Crystal  Space group  System  Functional  Remark  Result
ordered MoSe₁.₅Te₀.₅  Pm, #6  neutral selenium-on-tellurium antisite defect, 24-atom cell  HSE06+D3(BJ)  doubtful: the average over energy may be far from the value at the Fermi level itself, and can even change the other way  density of states within about 0.4 eV of the Fermi level 0.134 states/eV per atom
mullite-type Al₄Bi₂O₉  -  sulfur substituting for oxygen (site 2 of 4), 1 in 18  DFT (r2SCAN)  -  theoretical widest gap near the Fermi level 2.890 eV; theoretical gap between filled and empty levels 2.890 eV
magnesium platinum gallium germanide (Mg₄Pt₂GaGe)  P6̄m2, #187  (112̄0) slab, 10.9 Å film  DFT (r2SCAN)  doubtful  density of states within about 0.2 eV of the Fermi level 0.364 states/eV per atom
intermetallic Sc₄PdCu₂Ga (101̄0)  R3̄m, #166  5.3 Å film  DFT (r2SCAN)  -  mean distance to the nearest neighbour 2.651 Å; distance between the film's outermost nuclei 3.924 Å; shortest distance between two atoms 2.576 Å
magnesium yttrium sulfide (MgY₈S₄)  C2/m, #12  neutral carbon interstitial, 26-atom cell, from the pure elements  PET-MAD-S 1.6 (machine-learned potential)  -  defect formation energy -1.12 eV
CuGe2P3  Cc  neutral P vacancy (site 3 of 3), 36-atom cell, from the pure elements  r2SCAN+D3(BJ)+SOC  doubtful: it includes the strain energy of another functional's geometry  defect formation energy 2.21 eV
intermetallic MgSc₄Zr  P4/mmm, #123  niobium substituting for scandium (next to 8 Sc and 4 Zr), 1 in 16  PET-OMat-S (machine-learned potential)  -  substitution energy 0.29 eV
intermetallic NbW₂Mo₅  I4/mmm, #139  neutral molybdenum-on-tungsten antisite defect, 32-atom cell  rev-vdW-DF2  -  density of states within about 0.4 eV of the Fermi level 0.515 states/eV per atom
silver mercury aluminum telluride (AgHg₂AlTe₄)  I4̄2m, #121  -  DFT-LDA  -  elastic constant C44 21.66 GPa; Poisson's ratio (Hill average) 0.366; longitudinal speed of sound in a polycrystal 3.298 km/s; transverse speed of sound in a polycrystal 1.516 km/s; elastic Debye temperature 160.9 K
α-arsenic telluride  -  yttrium substituting for tellurium (site 3 of 3), 1 in 18  r2SCAN+D3(BJ)  -  lattice constant a 14.44 Å; lattice constant b 3.985 Å; lattice constant c 10.09 Å; mean distance from the doped site to its 3 nearest neighbours 3.062 Å; change in volume per atom -0.776 %
intermetallic MgAuCu₂  P4/mmm, #123  neutral vacant copper site, 32-atom cell  HISS  -  density of states within about 0.4 eV of the Fermi level 0.235 states/eV per atom
strontium tellurate (SrTeO₄)  C2/c, #15  -  SevenNet-0 (machine-learned potential)  without LO-TO splitting  top optical phonon 749 cm-1